Simulation summary

Q: What does PET-OMAD-S (machine-learned potential) give for Si4C3Ge [#215] (pressure: 3 GPa) (remark: metallic, and in good metals electrons carry most of the heat; the lattice part leaves out scattering by electrons, so may be too high)?
A: The lattice thermal conductivity (κ_xx + κ_yy + κ_zz)/3 at 300 K is 74.04 W/mK and the isotopically pure lattice thermal conductivity κ_pure at 300 K, averaged over x, y and z is 89.34 W/mK.

Q: What does M06-SX give for germanium(IV) bromide (GeBr4) [#121]?
A: The calculated E_g is 4.8 eV.

Q: What does DFT-HSE06 give for BaMgAsBr [#129] (ε_biax = +2% in the (110) plane) (remark: without LO-TO splitting)?
A: The ω_max(Γ) is 264 cm^-1.

Q: What does DFT-HSE06 give for LaInSi2 [P-3m1] (-4.5% biaxial strain in the (11-20) plane)?
A: The lowest zone-centre optic mode frequency (negative when imaginary) is 65.91 cm^-1.